r²SCAN+rVV10 predicts that rhombohedral MgPSe3(0001) on top of hexagonal SrCuAs(10-12) has a work of separation W_sep of 0.57 J m⁻², a minimum atom–atom distance between film and substrate of 2.46 Å and a dipole-induced potential shift at the interface of 0.93 eV.
r²SCAN with HSE06 band edges gives VNi2/Si(110) (remark: this method failed its lab check) an n-type barrier height of 0.54 eV and a p-type barrier height of 0.58 eV.